Within RPBE//r2SCAN+rVV10, the etch step (*Ge)2(*GeBr)GeBr + Cl(g) → (*Ge)2GeBrCl + *GeBr• (Cl• breaking the Ge-Ge dimer bond) on germanium (100)-(2×1) with a single bromine on each dimer atom (1.28 nm^2 surface supercell) (remark: not checked against measurements; without the halogen atom's spin-orbit coupling) is found to have an adsorption energy before reaction (negative if bound) of -0.32 eV, a reaction energy (from the separated reactants to the product) of -0.54 eV and a reaction energy (from the separated reactants to the product, at the best site found) of -0.67 eV.